* amorphous SiO2/HfO2 with an oxide layer of 75% Ge and 25% Sr: DFT (r2SCAN) (remark: a learned potential made the glass) ΔVt -0.500 V, additional thickness 2.64 Å, formation energy E_f per cation (crystalline oxide reference) -0.176 eV
* amorphous SiO2/HfO2 with a mixed-oxide dipole layer (75% La, 25% Sr): DFT (r2SCAN) (remark: a learned potential made the glass) ΔVt -0.816 V, additional thickness 2.83 Å, formation energy E_f per cation (crystalline oxide reference) -0.701 eV
* amorphous SiO2/HfO2 with a mixed-oxide dipole layer (50% Be, 50% Sr): DFT (r2SCAN) (remark: a learned potential made the glass) ΔVt -0.723 V, additional thickness 1.78 Å, formation energy E_f per cation (crystalline oxide reference) -0.483 eV
* amorphous SiO2/HfO2 with a mixed-oxide dipole layer (75% Ga, 25% Ho): DFT (r2SCAN) (remark: a learned potential made the glass) ΔVt 0.002 V, additional thickness 2.18 Å, formation energy E_f per cation (crystalline oxide reference) 0.209 eV
* amorphous SiO2/HfO2 with a mixed-oxide dipole layer (75% Yb, 25% Nd): DFT (r2SCAN) (remark: a learned potential made the glass) ΔVt -0.315 V, additional thickness 2.51 Å, formation energy E_f per cation (crystalline oxide reference) 0.011 eV
* amorphous SiO2/HfO2 with an oxide layer of 75% Sr and 25% Yb: DFT (r2SCAN) (remark: a learned potential made the glass) ΔVt -0.788 V, additional thickness 2.48 Å, formation energy E_f per cation (crystalline oxide reference) -0.835 eV
* amorphous SiO2/HfO2 with an oxide layer of 75% Dy and 25% Nb: DFT (r2SCAN) (remark: a learned potential made the glass) ΔVt -0.320 V, additional thickness 2.73 Å, formation energy E_f per cation (crystalline oxide reference) -0.075 eV
* amorphous SiO2/HfO2 with a mixed-oxide dipole layer (75% La, 25% Gd): DFT (r2SCAN) (remark: a learned potential made the glass) ΔVt -0.575 V, additional thickness 2.85 Å, formation energy E_f per cation (crystalline oxide reference) -0.485 eV
* amorphous SiO2/HfO2 with a mixed-oxide dipole layer (50% Ag, 50% C): DFT (r2SCAN) (remark: a learned potential made the glass) ΔVt -0.878 V, additional thickness 2.86 Å, formation energy E_f per cation (crystalline oxide reference) -0.109 eV
* amorphous SiO2/HfO2 with a mixed-oxide dipole layer (75% Tb, 25% Th): DFT (r2SCAN) (remark: a learned potential made the glass) ΔVt -0.458 V, additional thickness 2.76 Å, formation energy E_f per cation (crystalline oxide reference) 0.099 eV
* amorphous SiO2/HfO2 with an oxide layer of 75% Ti and 25% Ce: DFT (r2SCAN) (remark: a learned potential made the glass) ΔVt -0.278 V, additional thickness 2.57 Å, formation energy E_f per cation (crystalline oxide reference) 0.247 eV
* amorphous SiO2/HfO2 with an oxide layer of 75% Mg and 25% Al: DFT (r2SCAN) (remark: a learned potential made the glass) ΔVt -0.286 V, additional thickness 1.61 Å, formation energy E_f per cation (crystalline oxide reference) 0.120 eV